* MgSeO4 (space group I-4): DFT-PBEsol Voigt–Reuss–Hill shear modulus 6.50 GPa, Hill Young's modulus E_H 16.55 GPa, ΔE relative to Cmcm 59.45 meV per atom, Voigt-Reuss-Hill Poisson ratio ν_VRH 0.273, longitudinal wave velocity of the polycrystalline aggregate 2.898 km/s
* ZnY2F8 (space group C2/m, #12): r2SCAN+D3(BJ) formation energy from the elements -3.94 eV/atom
* MgZn5Te6 (space group P3m1, #156), (10-10) in-plane biaxial strain of +0.8%: GLLB-SC theoretical band-gap energy 1.94 eV
* In4AlGaP2As4 (space group Cm, #8), (001) in-plane biaxial strain of +0.75%: DFT-PBEsol strain energy 1.187 meV per atom, mean biaxial stress (tension positive) 0.987 GPa
* PtZn3 (space group P4/mmm): WC electronic density of states near the Fermi level (within about 0.4 eV) 0.271 states/eV per atom
* BaPt (space group P63/mmc, #194): MACE-MPA-0 (machine-learned potential) formation energy from the elements -0.75 eV/atom
* PtRuAl2 (space group Fm-3m, #225): DFT-PBEsol volume per atom 13.5 Å^3/atom
* YAgSe2 (space group P-3m1, #164): DFT (LDA) elastic constant C13 54.32 GPa, elastic constant C33 133.2 GPa, elastic constant C44 21.33 GPa, Voigt-Reuss-Hill Poisson ratio ν_VRH 0.340, longitudinal wave velocity of the polycrystalline aggregate 4.144 km/s, transverse acoustic velocity v_T in polycrystalline form 2.039 km/s
* Fe6ZnGe (space group P4/mmm): DFT-PBEsol elastic constant C13 172.2 GPa, elastic constant C33 219.3 GPa, elastic constant C44 135.8 GPa, maximum atom-resolved spin moment 2.435 μ_B, Voigt-Reuss-Hill Poisson ratio ν_VRH 0.333
* WIr2Cu (space group I4/mmm, #139): DFT (LDA) formation energy from the elements -0.17 eV/atom
* TiMo2S5Se (space group P3m1, #156): DFT-PBEsol (remark: doubtful: it includes the strain energy of another functional's geometry) formation energy from the elements -1.05 eV/atom
* Ga6P4AsSb (space group P3m1, #156): DFT-r2SCAN volume per atom 22.0 Å^3/atom
* VTiWSi6 (space group P2, #3), lattice fixed to that of ZrTiWSi6: DFT-HSE06 theoretical band-gap energy 0.00 eV
* PtGeSi (space group F-43m, #216): DFT-r2SCAN volume per atom 16.9 Å^3/atom
* Pb2HgO2I2 (space group C2/m, #12): r2SCAN+rVV10 effective mass of electrons 0.45 mₑ
* LaGaSe2 (space group P21, #4): DFT-HSE06 theoretical smallest direct gap 1.262 eV
* Eu2CdBi2 (space group Cmc21, #36): HSE12s (remark: doubtful: it relaxed to a cell whose proportions differ from the given one's by over 8%) theoretical band-gap energy 0.37 eV
* AlB5P5As (space group Pm, #6), [010] axis strained by +2%, remaining dimensions unchanged: DFT (LDA) (remark: doubtful: the gap is so narrow that the bands may be crossed or inverted) theoretical band-gap energy 0.10 eV
* Ag2SrSnCl6 (space group R3, #146): PBE0 elastic constant C33 27.07 GPa, elastic constant C44 6.88 GPa, Voigt-Reuss-Hill Poisson ratio ν_VRH 0.383, longitudinal wave velocity of the polycrystalline aggregate 2.944 km/s, transverse acoustic velocity v_T in polycrystalline form 1.284 km/s, θ_D from the mean sound velocity 141.5 K
* SrMo2Si2C (space group P4/mmm, #123): DFT-r2SCAN phonon resistivity ρ_ph perpendicular to c at T = 300 K 30.53 micro-ohm cm, 300 K lattice-scattering resistivity along c 103.9 micro-ohm cm, λ_e-ph 0.459, average distance an electron travels between collisions at 300 K 5.007 nm
* AsSBr (space group P-1): DFT (LDA) (remark: doubtful) reciprocal of the direction-averaged inverse hole effective mass 0.732 mₑ
* Ni2GaGe (space group P63/mmc): DFT-r2SCAN electronic density of states near the Fermi level (within about 0.2 eV) 0.304 states/eV per atom
* chalcopyrite silver gallium selenide (space group I-42d, #122), under uniaxial strain of +0.8% in the [110] direction: DFT-HSE06 mean strain normal to the load axis -0.277 %
* Tl3NbO4 (space group Imm2, #44), at a pressure of 4 GPa: DFT-PBEsol lowest zone-center optical phonon frequency (negative if imaginary) 31.18 cm-1, ε_∞ (isotropic average) 6.263, orientationally averaged refractive index in the long-wavelength limit 2.502
* Hf2TiN2 (space group R-3m, #166), shear strain of +3.38% between the [0001] and [1-100] directions: PET-OMAD-S (machine-learned potential) lowest zone-center optical phonon frequency (negative if imaginary) 64.38 cm-1
* Cs2NaZnF6 (space group Fm-3m): r2SCAN+SOC formation energy from the elements -2.62 eV/atom
* CaMgTe2 (space group R-3m, #166), (0001) in-plane biaxial strain of -1.2%: ωB97X theoretical band-gap energy 6.57 eV
* BaPt3P (space group P4mm): DFT-HSE06 (remark: doubtful: it relaxed to a cell whose proportions differ from the given one's by over 8%) electronic density of states near the Fermi level (within about 0.2 eV) 0.379 states/eV per atom, elastic constant C11 152.8 GPa, elastic constant C12 67.34 GPa, elastic constant C13 132.3 GPa, elastic constant C33 174.8 GPa, elastic constant C44 53.54 GPa
* Ti4N2PSe (space group P-6m2): DFT-r2SCAN phonon resistivity ρ_ph perpendicular to c at T = 300 K 26.10 micro-ohm cm, 300 K lattice-scattering resistivity along c 21.44 micro-ohm cm, λ_e-ph 0.357, average distance an electron travels between collisions at 300 K 6.473 nm
* AtCl3 (space group Cmc21, #36): SG4 theoretical smallest direct gap 1.254 eV
* YZnGa3 (space group I4mm, #107): rVV10 formation energy from the elements -0.34 eV/atom
* Zr6CB5 (space group P4/mmm, #123), lattice fixed to that of Zr6CN5: r2SCAN+rVV10 electronic density of states near the Fermi level (within about 0.4 eV) 0.441 states/eV per atom